Relaxed structures from a DFT study of Si on Ga's site near the interface of Si3N4 on the polar faces of Al0.25Ga0.75N

They can include metastable forms and reference structures, such as a clean host or a free molecule. Learned potentials proposed many of the starting structures, and made any amorphous part.

A periodic cell (Al20Ga54H21N146Si51, charge -1), relaxed in HSE06:
292
Lattice="11.4786 0 0 -0.4415 11.4701 0 -0.3003 -0.2072 23.7841" pbc="T T T"
H 7.292 10.309 0.018
N 10.208 1.19 0.457
N 0.049 6.635 0.516
N 9.171 4.409 0.666
N 6.98 1.981 0.793
N 3.825 2.712 0.824
N 0.746 3.518 0.825
N 6.085 5.024 0.768
N 10.562 9.68 0.828
N 4.3 11.072 0.766
N 8.3 7.375 0.913
N 5.238 8.036 0.923
N 2.12 8.897 0.853
N 1.637 0.414 0.977
N 3.101 5.806 0.965
N 7.468 10.418 1.004
Ga 8.738 2.49 1.247
Ga 10.142 7.851 1.33
Al 9.251 10.973 1.319
Ga 6.538 0.275 1.425
Ga 3.365 0.894 1.444
Al 0.397 1.677 1.354
Ga 5.68 3.187 1.403
Ga 2.568 4.092 1.436
Ga 10.946 4.874 1.397
Ga 7.839 5.573 1.441
Ga 1.784 7.046 1.379
Al 0.833 10.184 1.43
Al 4.762 6.264 1.464
Ga 3.897 9.328 1.499
Ga 6.985 8.63 1.55
N 9.227 10.939 3.237
N 0.36 1.761 3.285
N 8.777 2.517 3.259
N 10.97 4.835 3.323
N 10.101 7.836 3.294
N 0.863 10.064 3.338
N 6.521 0.203 3.373
N 3.494 0.965 3.402
N 5.644 3.32 3.373
N 2.569 4.049 3.385
N 7.821 5.547 3.367
N 4.811 6.319 3.397
N 1.742 7.098 3.395
N 3.894 9.321 3.426
N 6.938 8.611 3.458
Ga 1.681 0.438 3.912
Ga 10.089 1.248 3.938
Ga 6.993 2.01 3.935
Al 3.033 5.8 3.912
Ga 10.539 9.644 3.934
Ga 3.885 2.767 3.985
Ga 0.812 3.522 3.963
Ga 9.201 4.281 3.956
Al 6.093 5.051 3.978
Ga -0.041 6.603 3.991
Ga 8.329 7.342 3.98
Al 5.208 8.076 4.019
Al 2.141 8.844 4.002
Ga 7.454 10.436 3.975
Ga 4.345 11.143 4.037
N 1.697 0.449 5.892
N 10.112 1.244 5.9
N 6.954 1.963 5.916
N 9.284 4.292 5.915
N 6.114 5.039 5.866
N 2.962 5.677 5.914
N -0.028 6.552 5.946
N 8.329 7.357 5.92
N 5.169 8.109 5.902
N 2.173 8.816 5.906
N 10.537 9.647 5.89
N 7.415 10.457 5.932
N 3.781 2.857 5.98
N 0.934 3.584 5.987
N 4.354 11.142 5.995
Al 6.54 0.213 6.543
Ga 8.755 2.497 6.515
Ga 5.659 3.275 6.545
Si 2.572 4.041 6.533
Al 11.006 4.809 6.534
Ga 7.893 5.554 6.505
Ga 4.787 6.3 6.528
Al 1.708 7.069 6.499
Ga 10.107 7.871 6.535
Ga 6.972 8.64 6.51
Al 3.888 9.363 6.531
Ga 9.213 10.92 6.546
Ga 3.432 0.965 6.573
Ga 0.401 1.721 6.571
Ga 0.83 10.129 6.553
N 2.613 4.009 8.327
N 6.53 0.215 8.447
N 10.996 4.788 8.425
N 7.825 5.549 8.444
N 1.726 7.089 8.383
N 3.921 9.327 8.421
N 3.419 1.004 8.53
N 0.421 1.695 8.537
N 8.752 2.499 8.462
N 5.622 3.289 8.497
N 4.827 6.313 8.482
N 10.104 7.905 8.48
N 6.941 8.623 8.457
N 0.851 10.186 8.528
N 9.21 10.912 8.503
Ga 9.197 4.305 9.03
Ga -0.044 6.605 9.03
Ga 8.312 7.358 9.02
Al 5.224 8.092 9.036
Ga 10.082 1.23 9.113
Ga 6.979 1.995 9.094
Al 3.899 2.753 9.081
Ga 0.833 3.509 9.111
Al 6.111 5.033 9.061
Ga 3.025 5.823 9.073
Ga 2.153 8.855 9.116
Ga 7.426 10.406 9.09
Ga 4.311 11.13 9.07
Al 1.717 0.446 9.177
Ga 10.559 9.688 9.194
N 8.342 7.376 10.931
N 5.209 8.082 10.923
N 3.89 2.775 10.978
N 9.197 4.309 10.957
N 6.127 5 10.95
N 2.961 5.826 11.016
N -0.017 6.637 10.953
N 4.26 11.046 11.012
N 1.689 0.449 11.098
N 10.069 1.295 11.06
N 7.033 1.979 11.067
N 0.833 3.499 11.102
N 2.182 8.797 11.084
N 7.43 10.409 11.057
N 10.562 9.751 11.22
Ga 10.97 4.861 11.519
Ga 6.465 0.164 11.595
Al 0.356 1.711 11.636
Al 8.784 2.575 11.579
Ga 5.663 3.229 11.62
Ga 7.862 5.616 11.583
Ga 4.78 6.269 11.552
Ga 10.097 7.9 11.602
Ga 6.985 8.594 11.567
Al 3.926 9.262 11.607
Ga 3.475 0.97 11.697
Al 1.668 7.065 11.672
Ga 2.601 4.055 11.781
Ga 9.136 11.021 11.759
Ga 0.941 10.11 11.87
H 0.254 1.562 13.219
H 3.737 1.152 13.281
N 6.092 0.022 13.429
N 8.934 2.942 13.387
N 10.796 5.19 13.451
N 8.073 5.762 13.502
N 4.999 6.102 13.452
N 1.391 7.148 13.548
N 9.987 7.802 13.497
N 6.975 8.267 13.455
N 4.056 8.683 13.56
N 5.565 3.139 13.727
N 2.946 4.276 13.656
N 9.01 0.012 13.828
N 1.581 9.824 13.821
H 6.537 3.39 13.935
H -0.019 4.526 13.875
Si 9.15 4.56 13.929
Si 8.391 7.403 14.008
Si 5.485 7.609 14.041
H 4.26 9.615 13.952
Si -0.218 6.832 14.111
Si 4.547 4.649 14.211
H 0.451 2.652 14.301
Si 2.381 8.339 14.316
Si 5.596 1.353 14.449
H 9.31 10.985 14.369
Si 6.948 11.201 14.497
Si 8.832 1.726 14.574
N 0.557 3.387 15.011
Si 2.174 3.904 15.124
Si 0.903 10.6 15.109
N 7.249 1.397 15.156
N 1.528 0.803 15.371
N 10.678 10.649 15.524
N 9.206 4.314 15.597
N 3.37 2.742 15.702
N 8.46 7.854 15.714
N 4.654 0.471 15.77
N 10.101 1.839 15.764
N 5.685 7.652 15.753
N 6.58 10.179 15.788
N 4.698 4.836 15.942
N -0.39 6.785 15.863
Si 10.619 3.457 16.024
N 2.805 8.041 16.008
Si -0.096 0.807 16.125
Si 3.023 1.181 16.139
H 9.047 5.106 16.204
N 1.944 5.253 16.251
Si 7.03 8.59 16.288
Si 9.804 7.581 16.745
Si 4.371 7.93 16.746
N 1.284 10.024 16.748
Si 4.533 3.346 16.836
Si 5.263 10.868 16.777
H 6.408 2.053 16.917
Si 0.488 5.749 17.002
Si 3.438 5.396 17.053
Si -0.367 10.2 17.145
Si 2.507 9.16 17.443
N 4.238 9.576 17.374
N 11.067 4.216 17.464
N 5.687 2.362 17.573
H 6.814 6.053 17.691
N -0.146 0.316 17.846
N 2.586 1.362 17.782
N 10.298 8.915 17.782
N 9.403 6.432 17.941
N 4.053 6.703 17.949
N 6.838 0.124 18.028
N 7.077 8.772 18.003
N 3.497 4.008 18.053
H 2.029 0.627 18.187
N 0.604 6.748 18.431
H 8.739 2.151 18.511
Si 7.932 5.997 18.648
Si 7.363 10.365 18.727
Si 2.676 2.734 18.791
Si 10.06 3.894 18.901
Si 5.899 1.286 19.007
N 9.648 2.214 18.956
N 8.355 4.433 19.197
Si 10.571 6.517 19.226
N 2.11 8.845 19.176
Si 10.365 0.691 19.262
N 8.975 10.677 19.338
Si 10.104 9.302 19.481
Si 6.501 8.128 19.567
Si 4.273 6.28 19.669
N 4.979 -0.063 19.804
N 1.305 3.035 19.814
Si 1.604 7.265 19.777
N 10.935 4.981 19.924
N 3.822 2.293 19.969
N 5.421 4.907 20.02
N 2.564 5.861 20.117
N 7.497 6.863 20.096
N 4.894 7.927 20.115
N 6.398 2.489 20.219
N 9.893 7.779 20.162
N 6.638 9.756 20.166
N 2.14 0.32 20.346
Si 7.103 4.06 20.293
N -0.027 9.893 20.425
Si 1.718 10.064 20.415
Si 1.127 4.658 20.465
Si 3.771 0.731 20.649
Si 4.895 3.369 20.61
Si 4.783 9.744 20.648
Si 1.127 1.6 20.891
H -0.382 10.71 20.936
N 10.992 0.938 20.967
Si 8.693 7.374 21.318
H 0.153 8.218 21.334
N 0.698 7.358 21.377
N 3.139 9.89 21.508
Si 7.261 10.095 21.766
N 8.376 0.275 22.006
N 7.342 4.327 22.028
N 0.773 4.823 22.174
N 9.545 6.028 22.199
N 8.196 8.743 22.165
N 5.527 10.15 22.247
H 7.574 0.832 22.318
N 4.065 0.938 22.325
N 4.504 3.64 22.262
Si 9.827 1.238 22.377
N 1.665 2.294 22.381
N 10.105 3.029 22.368
H 5.454 6.129 22.39
Si -0.165 6.239 22.486
Si 8.956 4.402 22.682
Si 5.759 4.744 22.798
Si 4.048 10.826 22.804
Si 3.416 2.408 22.889
Si 0.358 3.34 22.886
H 1.884 8.674 23.617
H 10.222 9.463 23.589
H 7.943 7.332 23.688
H 4.966 7.871 23.688

A periodic cell (Al20Ga54H21N146Si51, charge -1), relaxed in HSE06:
292
Lattice="11.4786 0 0 -0.4415 11.4701 0 -0.3003 -0.2072 23.7841" pbc="T T T"
H 7.325 10.329 0.03
N 10.207 1.217 0.486
N 0.023 6.645 0.494
N 9.184 4.421 0.677
N 6.113 5.022 0.737
N 6.995 1.996 0.808
N 3.837 2.734 0.83
N 0.762 3.541 0.835
N 2.137 8.952 0.797
N 10.575 9.703 0.837
N 4.311 11.101 0.778
N 3.112 5.842 0.949
N 8.304 7.39 0.92
N 5.256 8.089 0.861
N 1.643 0.443 0.978
N 7.484 10.436 1.019
Ga 8.744 2.515 1.264
Ga 1.774 7.101 1.287
Ga 10.14 7.879 1.338
Al 9.263 10.986 1.342
Ga 6.547 0.288 1.439
Al 0.416 1.706 1.386
Ga 5.688 3.205 1.415
Ga 10.965 4.887 1.404
Ga 7.843 5.589 1.446
Al 4.804 6.305 1.376
Al 0.855 10.21 1.447
Ga 3.369 0.921 1.468
Ga 2.593 4.128 1.454
Ga 3.905 9.344 1.507
Ga 6.981 8.645 1.568
N 4.928 6.353 3.242
N 1.664 7.172 3.22
N 0.377 1.799 3.304
N 8.793 2.531 3.267
N 10.986 4.849 3.321
N 10.093 7.862 3.292
N 0.88 10.092 3.346
N 9.24 10.962 3.25
N 6.531 0.223 3.382
N 3.497 1 3.416
N 5.652 3.331 3.375
N 2.599 4.124 3.398
N 7.854 5.552 3.367
N 3.901 9.344 3.422
N 6.939 8.631 3.466
Al 3.085 5.975 3.746
Ga 1.691 0.456 3.942
Ga 6.992 2.03 3.946
Al 6.098 5.08 3.95
Ga 10.565 9.662 3.939
Ga 10.111 1.267 3.957
Ga 3.878 2.815 4.035
Ga 0.861 3.563 4.008
Ga 9.225 4.301 3.964
Ga -0.018 6.631 3.965
Ga 8.325 7.363 3.982
Al 2.166 8.817 4.041
Ga 7.455 10.444 3.983
Ga 4.343 11.158 4.048
Al 5.172 8.058 4.066
N 3.204 6.626 5.402
N 6.107 5.059 5.841
N 1.675 0.495 5.912
N 10.098 1.258 5.909
N 6.96 1.991 5.92
N 9.294 4.312 5.916
N 0.005 6.571 5.92
N 8.364 7.37 5.919
N 5.297 8.217 5.932
N 2.115 8.979 5.937
N 10.524 9.671 5.892
N 7.442 10.503 5.932
N 3.783 2.801 6.016
N 0.902 3.551 6.007
N 4.367 11.156 5.996
Al 1.791 7.128 6.428
Al 6.542 0.229 6.538
Ga 8.753 2.52 6.518
Ga 5.623 3.301 6.541
Al 11.047 4.82 6.536
Ga 7.878 5.57 6.486
Ga 4.726 6.354 6.45
Ga 10.144 7.875 6.522
Ga 7.026 8.682 6.516
Al 3.898 9.361 6.507
Ga 9.216 10.94 6.548
Ga 3.434 0.957 6.582
Ga 0.387 1.752 6.583
Ga 0.808 10.191 6.569
Si 2.59 4.082 6.679
N 1.739 7.075 8.35
N 6.535 0.208 8.448
N 10.998 4.773 8.435
N 7.824 5.542 8.428
N 4.818 6.294 8.444
N 3.925 9.312 8.413
N 3.42 0.954 8.549
N 8.751 2.495 8.464
N 5.613 3.269 8.504
N 2.568 3.855 8.513
N 10.116 7.896 8.473
N 6.963 8.62 8.468
N 9.205 10.903 8.505
N 0.393 1.666 8.555
N 0.834 10.184 8.551
Ga 9.196 4.307 9.023
Al 6.095 5.025 9.032
Ga 3.014 5.749 9.002
Ga -0.018 6.593 9.009
Ga 8.322 7.347 9.008
Al 5.224 8.066 8.996
Ga 10.07 1.216 9.119
Ga 6.974 1.992 9.09
Al 3.9 2.689 9.135
Ga 2.155 8.836 9.084
Ga 7.425 10.398 9.089
Ga 4.312 11.101 9.064
Al 1.71 0.434 9.193
Ga 0.804 3.462 9.171
Ga 10.554 9.679 9.191
N 6.124 4.986 10.935
N -0.019 6.626 10.941
N 8.344 7.363 10.923
N 5.208 8.061 10.9
N 3.907 2.734 11.029
N 9.189 4.3 10.953
N 2.954 5.803 10.992
N 4.264 11.025 11.014
N 1.685 0.438 11.122
N 10.059 1.278 11.066
N 7.035 1.966 11.067
N 2.174 8.784 11.069
N 7.426 10.395 11.057
N 0.8 3.473 11.162
N 10.551 9.739 11.217
Ga 10.958 4.856 11.523
Ga 4.766 6.25 11.527
Ga 6.976 8.574 11.548
Ga 6.463 0.151 11.591
Al 8.781 2.566 11.577
Ga 5.672 3.218 11.627
Ga 7.853 5.606 11.573
Ga 10.097 7.882 11.595
Al 3.923 9.238 11.581
Ga 3.48 0.939 11.723
Al 0.34 1.685 11.671
Al 1.673 7.045 11.652
Ga 2.598 4.038 11.77
Ga 9.125 11.008 11.756
Ga 0.939 10.091 11.859
H 0.206 1.477 13.248
H 3.748 1.109 13.312
N 6.092 0.01 13.426
N 8.937 2.935 13.386
N 4.995 6.09 13.437
N 6.969 8.261 13.443
N 10.787 5.19 13.453
N 8.068 5.755 13.494
N 1.386 7.139 13.536
N 9.981 7.799 13.491
N 4.048 8.671 13.545
N 5.566 3.131 13.736
N 2.941 4.267 13.652
N 9.012 -0.003 13.816
N 1.565 9.815 13.816
H -0.025 4.524 13.868
Si 9.145 4.556 13.926
H 4.256 9.606 13.928
H 6.535 3.385 13.957
Si 8.385 7.397 13.998
Si 5.479 7.598 14.027
Si -0.222 6.829 14.105
Si 4.541 4.643 14.204
H 0.443 2.638 14.301
Si 2.375 8.331 14.303
Si 5.592 1.341 14.443
H 9.31 10.975 14.366
Si 6.948 11.189 14.49
Si 8.833 1.717 14.568
N 0.549 3.378 15.005
N 7.251 1.384 15.149
Si 2.168 3.898 15.118
Si 0.894 10.593 15.109
N 1.524 0.795 15.378
N 10.67 10.646 15.532
N 9.199 4.31 15.595
N 3.361 2.737 15.704
N 5.679 7.647 15.742
N 8.454 7.848 15.708
N 4.652 0.466 15.77
N 10.094 1.831 15.768
N 6.579 10.174 15.787
N 4.689 4.832 15.939
N -0.394 6.786 15.86
Si 10.612 3.452 16.02
N 2.799 8.039 15.999
Si -0.1 0.803 16.132
Si 3.019 1.175 16.141
H 9.042 5.103 16.201
N 1.936 5.248 16.246
Si 7.023 8.583 16.283
Si 9.798 7.58 16.74
Si 4.364 7.925 16.735
N 1.277 10.015 16.748
Si 4.524 3.343 16.833
Si 5.261 10.862 16.772
H 6.401 2.05 16.914
Si 3.429 5.393 17.048
Si 0.482 5.748 16.998
Si -0.371 10.197 17.15
Si 2.503 9.154 17.441
N 4.234 9.57 17.37
N 11.062 4.211 17.46
N 5.678 2.358 17.57
H 6.809 6.049 17.683
N 2.581 1.355 17.784
N 10.289 8.913 17.784
N -0.15 0.311 17.859
N 9.397 6.43 17.937
N 4.045 6.701 17.944
N 6.831 0.12 18.028
N 7.07 8.769 18.001
N 3.487 4.005 18.053
H 2.02 0.622 18.188
N 0.598 6.748 18.43
H 8.743 2.142 18.526
Si 7.925 5.993 18.641
Si 7.357 10.362 18.727
Si 2.67 2.729 18.792
Si 10.059 3.892 18.898
Si 5.889 1.281 19.002
N 9.65 2.21 18.976
N 8.352 4.428 19.185
Si 10.564 6.516 19.222
N 2.105 8.844 19.181
Si 10.362 0.685 19.279
N 8.968 10.675 19.35
Si 10.098 9.298 19.483
Si 6.492 8.127 19.565
Si 4.269 6.278 19.665
N 4.971 -0.067 19.805
N 1.301 3.03 19.823
Si 1.597 7.264 19.779
N 10.931 4.979 19.921
N 3.82 2.289 19.964
N 5.421 4.903 20.012
N 2.558 5.86 20.117
N 7.488 6.859 20.089
N 4.886 7.926 20.116
N 6.395 2.482 20.212
N 9.884 7.776 20.161
N 6.633 9.755 20.168
Si 7.107 4.048 20.284
N 2.133 0.321 20.358
N -0.032 9.891 20.428
Si 1.715 10.064 20.42
Si 1.122 4.658 20.464
Si 4.893 3.367 20.602
Si 3.767 0.731 20.654
Si 4.776 9.746 20.654
Si 1.125 1.602 20.909
H -0.389 10.703 20.946
N 10.987 0.934 21
Si 8.68 7.369 21.312
H 0.143 8.22 21.331
N 0.684 7.358 21.378
N 3.135 9.896 21.518
Si 7.256 10.091 21.77
N 8.378 0.272 22.033
N 7.354 4.308 22.018
N 0.766 4.83 22.172
N 9.531 6.021 22.187
N 8.188 8.736 22.165
N 4.066 0.946 22.326
N 4.508 3.642 22.254
N 5.525 10.155 22.25
H 7.578 0.813 22.377
Si 9.815 1.255 22.396
N 1.669 2.303 22.392
N 10.112 3.033 22.382
H 5.476 6.125 22.373
Si -0.186 6.237 22.477
Si 8.958 4.401 22.688
Si 5.776 4.736 22.779
Si 4.051 10.84 22.816
Si 3.424 2.417 22.898
Si 0.37 3.354 22.899
H 5.001 7.998 23.633
H 1.924 8.79 23.565
H 10.241 9.486 23.6
H 7.941 7.35 23.697

A periodic cell (Al20Ga54H21N146Si51, net moment 1 μB), relaxed in HSE06:
292
Lattice="11.4786 0 0 -0.4415 11.4701 0 -0.3003 -0.2072 23.7841" pbc="T T T"
H 7.296 10.314 0.019
N 10.204 1.198 0.467
N 0.046 6.634 0.527
N 9.175 4.411 0.673
N 6.985 1.984 0.804
N 3.829 2.715 0.826
N 0.748 3.522 0.829
N 6.087 5.027 0.768
N 10.563 9.683 0.828
N 4.302 11.077 0.768
N 8.302 7.376 0.916
N 5.241 8.04 0.923
N 2.121 8.899 0.853
N 1.637 0.418 0.983
N 3.101 5.81 0.973
N 7.47 10.421 1.006
Ga 8.743 2.496 1.241
Ga 10.141 7.856 1.327
Al 9.252 10.974 1.316
Ga 6.538 0.276 1.42
Ga 3.367 0.898 1.439
Al 0.4 1.683 1.356
Ga 5.682 3.192 1.398
Ga 2.572 4.093 1.433
Ga 10.95 4.875 1.394
Ga 7.837 5.575 1.438
Ga 1.785 7.05 1.378
Al 0.836 10.187 1.428
Al 4.764 6.267 1.46
Ga 6.987 8.633 1.546
Ga 3.899 9.332 1.496
N 9.228 10.941 3.236
N 0.36 1.766 3.288
N 8.783 2.518 3.256
N 10.972 4.84 3.321
N 10.102 7.839 3.291
N 0.863 10.068 3.337
N 6.524 0.205 3.371
N 3.495 0.967 3.4
N 5.647 3.322 3.371
N 2.572 4.051 3.383
N 7.825 5.547 3.366
N 4.815 6.322 3.395
N 1.742 7.101 3.394
N 3.895 9.324 3.425
N 6.942 8.613 3.456
Ga 1.684 0.442 3.906
Ga 10.092 1.248 3.938
Ga 6.994 2.012 3.925
Ga 9.204 4.284 3.95
Al 3.035 5.804 3.905
Ga 10.542 9.646 3.93
Ga 3.887 2.769 3.98
Ga 0.817 3.527 3.957
Al 6.094 5.055 3.974
Ga -0.039 6.608 3.989
Ga 8.33 7.343 3.975
Al 5.21 8.079 4.015
Al 2.142 8.848 3.999
Ga 7.454 10.437 3.969
Ga 4.346 11.146 4.033
N 1.696 0.452 5.887
N 10.111 1.247 5.897
N 6.958 1.967 5.906
N 9.284 4.293 5.905
N 6.116 5.042 5.861
N 2.962 5.68 5.908
N -0.03 6.556 5.943
N 8.332 7.359 5.914
N 5.171 8.112 5.897
N 2.172 8.82 5.902
N 10.535 9.651 5.884
N 7.417 10.459 5.925
N 3.782 2.859 5.974
N 0.933 3.587 5.978
N 4.355 11.147 5.989
Al 6.542 0.216 6.537
Ga 8.755 2.5 6.512
Ga 5.661 3.277 6.538
Si 2.573 4.044 6.527
Al 11.005 4.811 6.53
Ga 7.894 5.556 6.499
Ga 4.787 6.302 6.524
Al 1.709 7.072 6.496
Ga 10.108 7.875 6.534
Ga 6.973 8.642 6.505
Al 3.889 9.366 6.527
Ga 0.83 10.131 6.548
Ga 9.213 10.922 6.543
Ga 3.432 0.967 6.568
Ga 0.402 1.724 6.565
N 2.611 4.011 8.319
N 6.532 0.217 8.438
N 10.996 4.79 8.417
N 7.827 5.551 8.434
N 1.726 7.091 8.378
N 6.942 8.625 8.449
N 3.921 9.329 8.414
N 3.419 1.004 8.521
N 0.42 1.699 8.527
N 8.753 2.501 8.454
N 5.625 3.288 8.487
N 4.827 6.313 8.474
N 10.105 7.909 8.475
N 0.848 10.187 8.519
N 9.211 10.914 8.496
Ga 9.197 4.307 9.028
Ga -0.044 6.606 9.028
Ga 8.313 7.36 9.017
Al 5.224 8.094 9.031
Ga 10.082 1.233 9.109
Ga 6.979 1.996 9.092
Al 3.9 2.755 9.075
Ga 0.833 3.512 9.107
Al 6.112 5.034 9.056
Ga 3.025 5.825 9.069
Ga 2.154 8.857 9.112
Ga 7.426 10.408 9.087
Ga 4.312 11.132 9.066
Al 1.716 0.446 9.169
Ga 10.558 9.692 9.193
N 6.127 5 10.944
N -0.018 6.64 10.947
N 8.341 7.378 10.924
N 5.208 8.083 10.916
N 3.89 2.776 10.97
N 9.197 4.311 10.951
N 2.961 5.828 11.01
N 4.261 11.048 11.004
N 1.684 0.447 11.085
N 10.068 1.296 11.052
N 7.032 1.982 11.06
N 0.832 3.5 11.094
N 2.18 8.8 11.076
N 7.428 10.411 11.05
N 10.558 9.753 11.212
Ga 10.97 4.863 11.52
Ga 6.463 0.167 11.593
Al 0.356 1.71 11.632
Al 8.784 2.578 11.576
Ga 5.661 3.229 11.619
Ga 7.862 5.618 11.582
Ga 4.781 6.269 11.551
Ga 10.096 7.9 11.603
Ga 6.983 8.594 11.565
Al 3.925 9.264 11.604
Ga 3.47 0.97 11.692
Al 1.668 7.067 11.67
Ga 2.602 4.056 11.78
Ga 9.131 11.025 11.758
Ga 0.941 10.111 11.868
H 0.255 1.546 13.213
H 3.697 1.142 13.269
N 6.095 0.03 13.426
N 8.939 2.944 13.382
N 10.798 5.192 13.447
N 5 6.103 13.448
N 6.975 8.27 13.45
N 8.075 5.763 13.496
N 1.39 7.151 13.542
N 9.987 7.805 13.493
N 4.055 8.687 13.553
N 5.567 3.139 13.723
N 2.947 4.277 13.652
N 9.018 0.008 13.813
N 1.574 9.828 13.813
H 6.539 3.394 13.929
H -0.019 4.528 13.875
Si 9.152 4.562 13.927
H 4.259 9.618 13.948
Si 8.391 7.405 14.007
Si 5.484 7.611 14.039
Si -0.218 6.834 14.111
Si 4.547 4.651 14.211
H 0.453 2.653 14.302
Si 2.38 8.343 14.312
H 9.315 10.984 14.363
Si 5.613 1.358 14.458
Si 6.954 11.198 14.491
Si 8.841 1.728 14.569
N 0.556 3.392 15.007
Si 2.175 3.907 15.123
Si 0.9 10.604 15.107
N 7.262 1.395 15.154
N 1.53 0.806 15.373
N 10.676 10.653 15.524
N 9.207 4.316 15.594
N 3.372 2.746 15.701
N 5.685 7.656 15.749
N 8.459 7.854 15.712
N 4.66 0.479 15.767
N 10.105 1.84 15.762
N 6.584 10.182 15.785
N 4.698 4.839 15.941
N -0.39 6.787 15.861
Si 10.62 3.46 16.024
N 2.805 8.046 16.003
Si -0.094 0.81 16.13
Si 3.025 1.186 16.139
H 9.041 5.105 16.202
N 1.944 5.256 16.249
Si 7.03 8.592 16.287
Si 9.803 7.582 16.745
Si 4.37 7.934 16.743
N 1.282 10.024 16.744
Si 4.533 3.349 16.838
Si 5.267 10.871 16.775
H 6.414 2.062 16.925
Si 0.488 5.752 17.002
Si 3.437 5.4 17.052
Si -0.369 10.201 17.144
Si 2.506 9.164 17.442
N 4.238 9.581 17.371
N 11.068 4.217 17.465
N 5.687 2.366 17.577
H 6.811 6.054 17.693
N 2.589 1.365 17.782
N 10.297 8.916 17.782
N -0.145 0.316 17.851
N 9.402 6.432 17.94
N 4.051 6.707 17.948
N 6.84 0.126 18.029
N 7.076 8.774 18.002
N 3.495 4.011 18.055
H 2.032 0.628 18.186
N 0.602 6.75 18.433
H 8.743 2.149 18.513
Si 7.931 5.998 18.648
Si 7.364 10.366 18.727
Si 2.676 2.736 18.793
Si 10.061 3.895 18.903
Si 5.901 1.287 19.008
N 9.649 2.214 18.966
N 8.355 4.435 19.199
Si 10.569 6.518 19.225
N 2.109 8.848 19.177
Si 10.364 0.69 19.266
N 8.975 10.677 19.343
Si 10.105 9.302 19.482
Si 6.5 8.129 19.566
Si 4.272 6.283 19.669
N 4.98 -0.061 19.807
N 1.305 3.036 19.82
Si 1.603 7.268 19.78
N 10.934 4.982 19.928
N 3.819 2.297 19.973
N 5.421 4.911 20.026
N 2.563 5.865 20.12
N 7.497 6.866 20.097
N 4.893 7.93 20.116
N 6.397 2.491 20.223
N 9.894 7.779 20.165
N 6.639 9.758 20.167
Si 7.104 4.061 20.293
N 2.139 0.322 20.351
N -0.027 9.893 20.429
Si 1.718 10.066 20.416
Si 1.127 4.662 20.465
Si 3.771 0.734 20.649
Si 4.895 3.372 20.61
Si 4.783 9.745 20.648
Si 1.128 1.603 20.896
H -0.384 10.707 20.943
N 10.99 0.94 20.981
Si 8.692 7.377 21.317
H 0.149 8.222 21.34
N 0.697 7.363 21.388
N 3.139 9.892 21.512
Si 7.261 10.094 21.765
N 8.375 0.276 22.014
N 7.344 4.328 22.032
N 0.774 4.827 22.178
N 9.545 6.031 22.207
N 8.197 8.744 22.172
H 7.57 0.832 22.317
N 4.065 0.94 22.327
N 4.505 3.644 22.266
N 5.529 10.151 22.251
Si 9.819 1.248 22.372
N 1.664 2.295 22.389
N 10.106 3.033 22.376
H 5.458 6.138 22.396
Si -0.166 6.24 22.487
Si 8.957 4.407 22.684
Si 5.76 4.749 22.794
Si 4.049 10.828 22.801
Si 3.418 2.411 22.888
Si 0.361 3.346 22.888
H 1.886 8.676 23.617
H 10.221 9.463 23.589
H 7.946 7.334 23.69
H 4.969 7.877 23.688
